{"formula": "YHfSb", "case": "film with its surfaces parallel to the (100) planes, about 8 Å thick (on the ordered crystal's own axes), with Sc for the outermost Y", "xc": "GGA-PBEsol", "theoretical band gap [eV]": 0.00}
{"formula": "FrRb2Br3", "sg": "P-3m1, #164", "case": "(10-10) surface, 4.3 Å film", "xc": "GGA-PBEsol", "theoretical band gap [eV]": 3.28}
{"formula": "ZrNiGe", "sg": "P63mc", "xc": "HSEsol", "theoretical band gap [eV]": 0.00}
{"formula": "BaCuSn2", "sg": "Cmcm, #63", "case": "(0 0 1) surface, 4.6 Å film", "xc": "DFT-LDA", "theoretical band gap [eV]": 0.00}
{"formula": "ordered In0.875Ga0.125Se", "sg": "Cm, #8", "case": "freestanding sheet, 1 layer", "xc": "HSE12s+SOC", "theoretical band gap [eV]": 2.38}
{"formula": "NiGeP3", "sg": "Cc, #9", "case": "(0 1 0) surface, 5.3 Å film", "xc": "GGA-PBEsol", "theoretical band gap [eV]": 0.00}
{"formula": "ordered Hf0.25Zr0.75N", "sg": "P4/mmm, #123", "case": "(1 1 0) surface, 4.5 Å film", "xc": "HSE", "theoretical band gap [eV]": 0.00}
{"formula": "Sc5C", "sg": "R-3m, #166", "case": "(11-20) surface, 8.1 Å film", "xc": "HSE", "theoretical band gap [eV]": 0.00}
{"formula": "Cu4ZnAl", "sg": "C2/m, #12", "xc": "HSE", "theoretical band gap [eV]": 0.00}
{"formula": "Hg2ZnS3", "sg": "Cmc21, #36", "xc": "HSEsol", "theoretical band gap [eV]": 1.14}
{"formula": "TiTaSn", "case": "film with its surfaces parallel to the (001) planes, about 7 Å thick, with Pb for the outermost Sn", "xc": "PBEsol+DMFT", "theoretical band gap [eV]": 0.00}
{"formula": "ordered Mg0.5Cd0.5S", "sg": "P-4m2, #115", "case": "(1 0 0) surface, 6.1 Å film", "xc": "HISS", "theoretical band gap [eV]": 3.65}